Computed values

Formula; Symmetry; System; Functional; Remark; Result
ordered Hf0.5Zr0.5O2; Pc; H_{i}–Ta_{Hf} center, net spin 0 μB at charge 0 and 1 μB at charge -1, in a metastable form at charge -1; r2SCAN meta-GGA; "from an extrapolated curve; such values missed their lab check"; "E(q = -1, R_eq of q = 0) − E(q = -1, R_eq of q = -1) 0.68 eV; HR factor, q = -1, starting at the q = 0 geometry 13"
rutile TiO2; P42/mnm; Rh_{Ti} center, net spin 1 μB at charge 0 and 0 μB at charge -1; HISS; "depends on the cell's size; such values missed their lab check"; "E(q = 0, R_eq of q = -1) − E(q = 0, R_eq of q = 0) 0.77 eV; HR factor, q = 0, starting at the q = -1 geometry 12; effective phonon frequency ħΩ for charge state 0 in the 0/-1 configuration coordinate diagram 58 meV; E(q = -1, R_eq of q = 0) − E(q = -1, R_eq of q = -1) 0.79 eV; HR factor, q = -1, starting at the q = 0 geometry 12; effective phonon frequency ħΩ for charge state -1 in the 0/-1 configuration coordinate diagram 59 meV"
Si; -; Fe_{i}–B_{Si} center, net spin 4 μB at charge +1 and 3 μB at charge 0; HSE06 hybrid DFT; such values missed their lab check; "E(q = +1, R_eq of q = 0) − E(q = +1, R_eq of q = +1) 0.09 eV; HR factor, q = +1, starting at the q = 0 geometry 3.8; effective phonon frequency ħΩ for charge state +1 in the +1/0 configuration coordinate diagram 25 meV; E(q = 0, R_eq of q = +1) − E(q = 0, R_eq of q = 0) 0.10 eV; HR factor, q = 0, starting at the q = +1 geometry 3.9; effective phonon frequency ħΩ for charge state 0 in the +1/0 configuration coordinate diagram 26 meV"
4H-SiC; P63mc; V_{C}–P_{Si} center, on the hexagonal site of Si and the quasi-cubic site of C, net spin 1 μB at charge 0 and 0 μB at charge -1; HSE06 hybrid DFT; such values missed their lab check; "E(q = 0, R_eq of q = -1) − E(q = 0, R_eq of q = 0) 0.53 eV; HR factor, q = 0, starting at the q = -1 geometry 17; effective phonon frequency ħΩ for charge state 0 in the 0/-1 configuration coordinate diagram 27 meV; E(q = -1, R_eq of q = 0) − E(q = -1, R_eq of q = -1) 0.56 eV; HR factor, q = -1, starting at the q = 0 geometry 13; effective phonon frequency ħΩ for charge state -1 in the 0/-1 configuration coordinate diagram 38 meV"